{"formula": "Cu(100) with Co in a quarter of its top layer", "xc": "RPBE", "remark": "the added element's arrangement is assumed", "workfunction [eV]": 4.33}